formula, space group, system, method, remark, result
rhombohedral BiCa2O6Sn, R3, "neutral native Ca interstitial (Ca(i)), 30-atom simulation cell", r2SCAN meta-GGA, -, maximum atomic displacement in the host lattice 0.731 Å
orthorhombic Cu2Se4SiZn, Pmn2_1, "Bi substituting for Si (Bi(Si)), 1 in every 4 substituted", DFT (PBEsol), -, ΔE_sub 1.5 eV
tetragonal Cd4MnS4Se (100), I-4, film 18.3 angstroms in thickness, MACE-MPA-0 (machine-learned potential), -, γ_surf 0.6 J m⁻²
tetragonal Cs3F7Ge, P4/mbm, "neutral native Cs interstitial (Cs(i)), 44-atom simulation cell", HSE06 hybrid DFT, -, calculated largest spacing between adjacent energy levels near the Fermi level 3.243 eV; calculated energy gap between occupied and unoccupied states 2.341 eV; net spin magnetization integrated over the cell 1 μ_B; max. atomic spin moment ms 0.215 μ_B
orthorhombic Cu2Ti (100), Cmcm, film 7.9 angstroms in thickness, HSE06 hybrid DFT, -, WF 4.9 eV
triclinic AgC2F6O6S2, P-1, -, rVV10, -, calculated band-gap energy 0.0 eV
monoclinic C6TiZr5 (100), C2/m, film 20.8 angstroms in thickness, r2SCAN meta-GGA, -, mean NN distance 2.270 Å; separation of the film's two opposite outermost atomic planes 18.57 Å; minimum interatomic distance 2.209 Å
triclinic Ag2GeSn3Te6, P-1, "neutral interstitial O (O(i)), 36-atom simulation cell", DFT (PBEsol), -, N(E) within ~0.4 eV of EF 0.342 states/eV per atom
hexagonal MoNb2S8V, P-6m2, -, rVV10, -, stiffness matrix element C13 11.56 GPa; stiffness matrix element C33 55.70 GPa; stiffness matrix element C44 7.30 GPa; max. atomic spin moment ms 0.873 μ_B; Poisson's ratio (Voigt–Reuss–Hill average) 0.292
tetragonal CoHf2N2, I4/mmm, -, r2SCAN meta-GGA, -, N(E) within ~0.2 eV of EF 0.342 states/eV per atom; GH 164.6 GPa; Hill Young's modulus EH 409.6 GPa; stiffness matrix element C11 499.5 GPa; stiffness matrix element C12 179.9 GPa; stiffness matrix element C13 127.7 GPa
cubic O2Pt3S2, P4_232, -, DFT (PBEsol), doubtful: the cell and its end members may not have kept one structure, ΔE_mix vs. Pm-3n Pt3O4 and Pm-3n Pt3S4 237.9 meV atom⁻¹
tetragonal FOPu (100), P4/nmm, film 5.9 angstroms in thickness, r2SCAN meta-GGA, -, CBM depth below vacuum 1.7 eV